| Compound | Space group | Method | Formation energy [eV per atom] |
|---|---|---|---|
| FePt$_2$Zn | P4/mmm, #123 | DFT (r2SCAN) | -0.48 |